Simulation summary

Crystal, Space group, System, Method, Remark, Result
ScMnGe, P4/nmm, -, LDA, -, density of states within about 0.2 eV of the Fermi level 0.820 states/eV per atom; spin polarisation near the Fermi level -15.64 %; largest spin moment on one atom 1.949 μB
ScSbSe, -, "(110)-cut slab, around 11 Å in thickness, indices relative to the ordered structure's axes, outermost Sc exchanged for Y", r²SCAN, -, density of states within about 0.2 eV of the Fermi level 0.377 states/eV per atom
ScZr2Bi, Cmcm, "(010) surface, 10.4 Å film", PBEsol, -, density of states within about 0.2 eV of the Fermi level 1.227 states/eV per atom
Ta6Nb, C2/m, -, HSE03, -, density of states within about 0.2 eV of the Fermi level 1.174 states/eV per atom
Rh2In2Sn(100), P4/mbm, 7.1 Å slab, r²SCAN, -, density of states within about 0.2 eV of the Fermi level 0.623 states/eV per atom
Nb3Rh, Fm-3m, -, BEEF-vdW, -, density of states within about 0.2 eV of the Fermi level 0.682 states/eV per atom; mean Fermi velocity 3.671 10⁵ m/s
Ni2Cu(100), C2/c, 9.5 Å slab, HSE06, "doubtful: the cells may be in different spin or electronic states, so their differences needn't come from the stated change", density of states within about 0.2 eV of the Fermi level 0.263 states/eV per atom; spin polarisation near the Fermi level -7.09 %; largest spin moment on one atom 1.050 μB
Nb3Al2(100), P4/mbm, 7.0 Å slab, r2SCAN+SOC, -, density of states within about 0.2 eV of the Fermi level 0.849 states/eV per atom
Ba5Mg4Ga(110), P4/mmm, 8.8 Å slab, SG4, -, density of states within about 0.2 eV of the Fermi level 1.124 states/eV per atom
CaFeNiSi2(100), I-4m2, 5.8 Å slab, PBEsol, -, density of states within about 0.2 eV of the Fermi level 0.617 states/eV per atom; spin polarisation near the Fermi level -21.09 %; largest spin moment on one atom 1.692 μB
HfTa5Mo4(110), P4/mmm, 6.8 Å slab, r²SCAN, -, density of states within about 0.2 eV of the Fermi level 0.977 states/eV per atom
BaPdGeSi2(100), I4mm, 4.4 Å slab, r²SCAN, doubtful, density of states within about 0.2 eV of the Fermi level 0.483 states/eV per atom
Ti3In, Pm-3m, -, HSE03, -, density of states within about 0.2 eV of the Fermi level 0.874 states/eV per atom
Mg6Sn5Bi, Immm, "(001) surface, 14.5 Å film", LDA, "doubtful: the cells may differ in a second way, such as a distortion that only some of them made, so their differences needn't come from the stated change", density of states within about 0.2 eV of the Fermi level 0.400 states/eV per atom
Y2Fe3Al(10-10), P6_3/mmc, 8.9 Å slab, r²SCAN, -, density of states within about 0.2 eV of the Fermi level 0.833 states/eV per atom; spin polarisation near the Fermi level -33.90 %; largest spin moment on one atom 2.824 μB
Au8In(100), C2/m, 12.9 Å slab, r²SCAN, doubtful, density of states within about 0.2 eV of the Fermi level 0.314 states/eV per atom